| Formula | Case | Theory | Remark | Infrared intensity per cell, sum of the two in-plane polarizations [km/mol] |
|---|---|---|---|---|
| α-cristobalite SiO2(101) with 4.9 single silanols per nm² | band of the C-C stretch of CH3 bonded to C (one mode per cell) at the reacting site after the step O-SiMe3* + ZnEt2 → O-ZnEt* + SiMe3Et (earlier: SiMe3(NMe2) binds at O-H and loses NMe2 as HNMe2), 1.6 nm² cell | DFT (PBEsol) | not checked against measurements; the product may have lower forms; rough, from few k-points | 11 |